First-principles data

compound, case, functional, remark, result
"m-Hf0.5Zr0.5O2 (001) slab in vacuum (P21/c, 6 cation layers)", "Hf and Zr in alternate planes, 2×1 cell, bare, doped with 1 La for Hf and 1 interstitial H per 53 Å² cell, dopants in the second cation layer at the face with the lower vacuum level before doping", r2SCAN+rVV10, not checked against measurements; includes a move of the H to the surface, avg. effective CN of La 6.9; mean distance from La to its bonded neighbours 2.416 Å; avg. La partial charge (Bader) 2.17 e; shortest interatomic distance between La and H 5.50 Å; mean per-bond change in bond vector at large distances from the dopants 0.02 Å
substrate-free alpha-Al2O3 film (R-3c corundum) with (0001) orientation and 7 layers of cations, "2×2 periodicity, unpassivated, La substituted for Al at 1 per 78 Å² cell in cation layer 1 from the surface, orientation indexed to a = 4.8 Å, b = 4.8 Å, c = 13.0 Å", r2SCAN+rVV10, not checked against measurements, avg. effective CN of La 3.0; mean distance from La to its bonded neighbours 2.134 Å; avg. La partial charge (Bader) 2.07 e; mean per-bond change in bond vector at large distances from the dopants 0.00 Å